At the MACE-MPA-0 (machine-learned potential) level, K2Y2SO3 (space group Pm) shows a S-wave velocity of the polycrystalline material of 2.903 km s⁻¹ and a Debye temperature (elastic) of 358.7 K.
At the r²SCAN level, ordered Cd0.5Zn0.25Hg0.25Te (space group Cm, No. 8) shows a S-wave velocity of the polycrystalline material of 1.606 km s⁻¹ and a Debye temperature (elastic) of 166.3 K.
At the PET-MAD-S 1.6 (machine-learned potential) level, Cu3Rh (space group Pm-3m, No. 221) shows a S-wave velocity of the polycrystalline material of 2.419 km s⁻¹ and a Debye temperature (elastic) of 350.8 K.
At the GGA-PBEsol level, Ga3PAsSb (space group Imm2, No. 44) shows a S-wave velocity of the polycrystalline material of 2.804 km s⁻¹ and a Debye temperature (elastic) of 323.0 K.
According to r²SCAN, K4CdAsP (space group R3m, No. 160) has a S-wave velocity of the polycrystalline material of 1.858 km s⁻¹ and a Debye temperature (elastic) of 184.8 K.
According to MACE-MPA-0 (machine-learned potential), YMn6Sn3SiGe2 (space group P-6m2, No. 187) has a S-wave velocity of the polycrystalline material of 3.099 km s⁻¹ and a Debye temperature (elastic) of 402.7 K.
According to GGA-PBEsol, Cs2SnBr3Cl3 (space group Fmm2, No. 42) has a S-wave velocity of the polycrystalline material of 1.233 km s⁻¹ and a Debye temperature (elastic) of 127.1 K.
At the MACE-MPA-0 (machine-learned potential) level, Pt3PdBi7Sb (space group R3) shows a S-wave velocity of the polycrystalline material of 1.464 km s⁻¹ and a Debye temperature (elastic) of 165.2 K.
At the GGA-PBEsol level, ordered HgTe0.75S0.25 (space group P-43m, No. 215) shows a S-wave velocity of the polycrystalline material of 1.206 km s⁻¹ and a Debye temperature (elastic) of 127.5 K.
At the PET-OMAD-S+D3(BJ) (machine-learned potential) level, Li9BiSb2 (space group Immm, No. 71) shows a S-wave velocity of the polycrystalline material of 2.469 km s⁻¹ and a Debye temperature (elastic) of 322.0 K.
At the MACE-MPA-0+D3(BJ) (machine-learned potential) level, YScTa2O8 (space group P2, No. 3) shows a S-wave velocity of the polycrystalline material of 2.239 km s⁻¹ and a Debye temperature (elastic) of 325.7 K.
According to MACE-MPA-0 (machine-learned potential), Eu3LuHg2Cd2 (space group P-4m2, No. 115) has a S-wave velocity of the polycrystalline material of 1.497 km s⁻¹ and a Debye temperature (elastic) of 162.0 K.
At the PET-OMAD-S (machine-learned potential) level, Sr4Hf4Pb4BiAs (space group P1, No. 1) shows a S-wave velocity of the polycrystalline material of 1.542 km s⁻¹ and a Debye temperature (elastic) of 168.6 K.
At the SevenNet-0 (machine-learned potential) level, Cs4H4Se3SO16 (space group P1) shows a S-wave velocity of the polycrystalline material of 1.245 km s⁻¹ and a Debye temperature (elastic) of 155.4 K.
According to PET-OMat-S (machine-learned potential), ordered PdAs1.5P0.5 (space group P1, No. 1) has a S-wave velocity of the polycrystalline material of 2.340 km s⁻¹ and a Debye temperature (elastic) of 288.0 K.
According to SevenNet-l3i5 (machine-learned potential), MgTiSnO5 (space group Cmc21) has a S-wave velocity of the polycrystalline material of 3.658 km s⁻¹ and a Debye temperature (elastic) of 523.5 K.
At the GGA-PBE level, CSi5 (space group C2/m, No. 12) shows a S-wave velocity of the polycrystalline material of 5.382 km s⁻¹ and a Debye temperature (elastic) of 696.6 K.
According to PET-OMat-S (machine-learned potential), RuCoNiPt2Al5 (space group Amm2) has a S-wave velocity of the polycrystalline material of 2.659 km s⁻¹ and a Debye temperature (elastic) of 374.5 K.
At the PET-OMat-S (machine-learned potential) level, CdSnPbCl6 (space group P312, No. 149) shows a S-wave velocity of the polycrystalline material of 1.552 km s⁻¹ and a Debye temperature (elastic) of 168.2 K.
According to PET-OMat-S (machine-learned potential), CaMg3H8 (space group Immm, No. 71) has a S-wave velocity of the polycrystalline material of 3.753 km s⁻¹ and a Debye temperature (elastic) of 552.6 K.
According to GFN1-xTB (tight binding), In6P2As3Sb (space group Cm) has a S-wave velocity of the polycrystalline material of 1.717 km s⁻¹ and a Debye temperature (elastic) of 188.9 K.
At the PET-MAD-S 1.6 (machine-learned potential) level, ordered Cs0.25Rb0.75BaI3 (space group Pm, No. 6) shows a S-wave velocity of the polycrystalline material of 1.184 km s⁻¹ and a Debye temperature (elastic) of 108.3 K.
At the GGA-PBEsol level, NiCuZn2 (space group Pmmm) shows a S-wave velocity of the polycrystalline material of 2.433 km s⁻¹ and a Debye temperature (elastic) of 356.7 K.
According to GGA-PBEsol, AlB3P4 (space group P-43m, No. 215) has a S-wave velocity of the polycrystalline material of 6.064 km s⁻¹ and a Debye temperature (elastic) of 833.4 K.
At the r²SCAN level, ordered Hf0.5Zr0.5N (space group P4/mmm, No. 123) shows a S-wave velocity of the polycrystalline material of 3.975 km s⁻¹ and a Debye temperature (elastic) of 577.6 K.
According to MACE-MPA-0 (machine-learned potential), Ag6AlIn5O12 (space group P-31m) has a S-wave velocity of the polycrystalline material of 2.319 km s⁻¹ and a Debye temperature (elastic) of 316.6 K.
At the PET-OMAD-S (machine-learned potential) level, ordered LiZn0.75Cd0.25As (space group P-43m, No. 215) shows a S-wave velocity of the polycrystalline material of 2.776 km s⁻¹ and a Debye temperature (elastic) of 350.7 K.
At the GGA-PBE level, Zn2SeO (space group Cmmm, No. 65) shows a S-wave velocity of the polycrystalline material of 2.248 km s⁻¹, a Debye temperature (elastic) of 286.1 K and a hole conductivity effective mass (directional harmonic mean) of 0.563 m_e.
According to MACE-MPA-0 (machine-learned potential), MgBe3O4 (space group Cm, No. 8) has a S-wave velocity of the polycrystalline material of 5.377 km s⁻¹ and a Debye temperature (elastic) of 880.3 K.
At the EAM (force field) level, Ni2Cu3Au3 (space group P2/m, No. 10) shows a S-wave velocity of the polycrystalline material of 1.500 km s⁻¹ and a Debye temperature (elastic) of 211.1 K.
According to GGA-PBE, LaLuRh6B4 (space group P6/mmm, No. 191) has a S-wave velocity of the polycrystalline material of 3.244 km s⁻¹ and a Debye temperature (elastic) of 452.4 K.
According to EAM (force field), Co2NiFe (space group P4/mmm) has a S-wave velocity of the polycrystalline material of 2.571 km s⁻¹ and a Debye temperature (elastic) of 384.1 K.